Calculated properties

Compound & Space group & System & Method & Mean outward shift of the defect site's first shell of neighbours [Å] & Largest shift of a host atom [Å] \\
\hline
In$_{7}$GaAs$_{8}$ & Cmm2 & point defect Ga$_\text{As}^{0}$ (site 1 of 4), 32-atom cell & DFT (r2SCAN) & -0.037 & 0.062 \\